First-principles data

## Sc4AlInN6 (space group Cmmm)
DFT (LDA) results
remark: doubtful: the gap is so narrow that the bands may be inverted
hole effective mass (harmonic mean over directions): 0.491 m_e

## K6Cl5Br (space group P2/m)
PBE+D3 results
remark: doubtful
hole effective mass (harmonic mean over directions): 2.400 m_e

## Ge2N2O (space group Cmc2_1)
SCAN results
hole effective mass (harmonic mean over directions): 1.398 m_e

## WSeTe (space group Pnnm)
DFT (LDA) results
remark: doubtful
hole effective mass (harmonic mean over directions): 1.155 m_e

## ZnPS3 (space group C2/m), two-dimensional crystal, 1 ML
DFT (LDA) results
hole effective mass (harmonic mean over directions): 0.466 m_e

## ordered AlAs0.2Sb0.8 (space group Cm)
DFT-PBEsol results
hole effective mass (harmonic mean over directions): 0.189 m_e

## GaScSb2SeTe5 (space group Pm)
DFT-r2SCAN results
remark: doubtful
hole effective mass (harmonic mean over directions): 0.512 m_e

## Ca12N4As3P (space group Pm)
mBJ results
hole effective mass (harmonic mean over directions): 0.458 m_e